DFT results

Q: What does r2SCAN give for MgO4Zn3 (space group Amm2, no. 38)?
A: The lattice constant a is 3.230 angstrom, the b is 6.452 angstrom, the c-axis length is 9.088 angstrom, the crystal density is 4.987 g/cm3, the ⟨dNN⟩ is 1.967 angstrom and the shortest O–neighbor distance in the first coordination shell is 1.958 angstrom.

Q: What does r2SCAN give for Ba2NbO6Sc (space group P4/mmm, no. 123) (ε_[110] = +1%, uniaxial)?
A: The lattice constant a is 4.131 angstrom, the c-axis length is 8.286 angstrom, the crystal density is 5.971 g/cm3, the ⟨dNN⟩ is 2.177 angstrom, the shortest Sc–neighbor distance in the first coordination shell is 2.066 angstrom and the maximum first-shell bond length around scandium is 2.207 angstrom.

Q: What does PBE give for NaSSbTe (space group Pmm2, no. 25) (under 2 GPa pressure)?
A: The lattice constant a is 4.239 angstrom, the b is 5.677 angstrom, the c-axis length is 12.81 angstrom, the crystal density is 4.918 g/cm3, the ⟨dNN⟩ is 2.795 angstrom and the shortest Na–neighbor distance in the first coordination shell is 2.740 angstrom.

Q: What does LDA give for La2MnO6Ti (space group Fm-3m, no. 225)?
A: The lattice constant a is 7.604 angstrom, the crystal density is 7.200 g/cm3 and the ⟨dNN⟩ is 2.046 angstrom.